Simulation summary

Task: estimate the HSE06 result for a sheet of GeC (two layers, parallel, C over C).
Answer: theoretical smallest valence-to-conduction band gap at the same k-point 2.131 eV

Q: What does r²SCAN+rVV10 give for a 2D sheet of MoTe$_{2}$?
A: The theoretical smallest valence-to-conduction band gap at the same k-point is 1.169 eV.

Q: What does PBE+D3(BJ) give for a sheet of Sb2Te3 (two layers, turned 180°, Te over Te)?
A: The theoretical smallest valence-to-conduction band gap at the same k-point is 0.710 eV.

Q: What does LDA give for a sheet of MoSeTe (two layers, parallel, Se over a hollow)?
A: The theoretical smallest valence-to-conduction band gap at the same k-point is 0.744 eV.

Task: estimate the r²SCAN+D3(BJ)+SOC result for a 2D sheet of WSSe (parallel-stacked bilayer, S on top of W).
Answer: theoretical smallest valence-to-conduction band gap at the same k-point 1.096 eV

Task: estimate the HSEsol result for a 2D sheet of PbSb$_{2}$Te$_{4}$.
Answer: theoretical smallest valence-to-conduction band gap at the same k-point 1.252 eV

Q: What does optB88-vdW give for a 2D sheet of WSeTe (bilayer, one layer rotated by 180°, Te at the hollow site)?
A: The theoretical smallest valence-to-conduction band gap at the same k-point is 0.759 eV.

Q: What does PBE give for a sheet of Tl2O (two layers, parallel, Tl over O)?
A: The theoretical smallest valence-to-conduction band gap at the same k-point is 0.846 eV.

Q: What does PBE give for a 2D sheet of ZrAsBr (two monolayers stacked with a 180° twist, arsenic above bromine)?
A: The theoretical smallest valence-to-conduction band gap at the same k-point is 1.312 eV.

Task: estimate the HSE06 result for a sheet of MoSSe.
Answer: theoretical smallest valence-to-conduction band gap at the same k-point 2.161 eV

Task: estimate the r²SCAN+D3(BJ) result for a 2D sheet of GaS.
Answer: theoretical smallest valence-to-conduction band gap at the same k-point 3.196 eV

Q: What does LDA give for a 2D sheet of InS (bilayer, one layer rotated by 180°, S at the hollow site)?
A: The theoretical smallest valence-to-conduction band gap at the same k-point is 1.188 eV.

Task: estimate the HSEsol result for a 2D sheet of HfSe$_{2}$ (bilayer, one layer rotated by 180°, Se at the hollow site).
Answer: theoretical smallest valence-to-conduction band gap at the same k-point 1.610 eV

Q: What does LDA (VWN) give for a 2D sheet of PtSe$_{2}$ (bilayer, parallel stacking, Se over Se)?
A: The theoretical smallest valence-to-conduction band gap at the same k-point is 0.935 eV.

Task: estimate the HSEsol result for a 2D sheet of ZrS$_{2}$ (bilayer, 180° twist, S above subsurface S).
Answer: theoretical smallest valence-to-conduction band gap at the same k-point 2.485 eV

Task: estimate the LDA result for a 2D sheet of PtO$_{2}$ (bilayer, parallel stacking, O over O).
Answer: theoretical smallest valence-to-conduction band gap at the same k-point 1.905 eV

Task: estimate the HSE06 result for a 2D sheet of Bi$_{2}$Te$_{2}$Se (bilayer, 180° twist, Te on top of Te).
Answer: theoretical smallest valence-to-conduction band gap at the same k-point 1.275 eV

Task: estimate the WC result for a 2D sheet of PbSe (bilayer, 180° twist, Pb on top of Pb).
Answer: theoretical smallest valence-to-conduction band gap at the same k-point 0.603 eV

Q: What does optB88-vdW give for a 2D sheet of SnBiSbTe$_{4}$ (bilayer, 180° twist, Te on top of Te)?
A: The theoretical smallest valence-to-conduction band gap at the same k-point is 0.742 eV.

Task: estimate the LDA result for a 2D sheet of BN.
Answer: theoretical smallest valence-to-conduction band gap at the same k-point 4.542 eV

Task: estimate the rev-vdW-DF2 result for a 2D sheet of GeSb$_{2}$S$_{4}$ (remark: doubtful: the gap is so narrow that the bands may be crossed or inverted).
Answer: theoretical smallest valence-to-conduction band gap at the same k-point 0.410 eV

Q: What does PBE+D3(BJ) give for a 2D sheet of BiSbTe$_{3}$ (bilayer, 180° twist, Te on top of Te)?
A: The theoretical smallest valence-to-conduction band gap at the same k-point is 0.830 eV.

Task: estimate the LDA (VWN) result for a 2D sheet of ZrSSe (two monolayers stacked with a 180° twist, selenium above zirconium).
Answer: theoretical smallest valence-to-conduction band gap at the same k-point 1.116 eV

Q: What does HSE06 give for a 2D sheet of SnS$_{2}$ (bilayer, parallel stacking, S above subsurface S)?
A: The theoretical smallest valence-to-conduction band gap at the same k-point is 2.592 eV.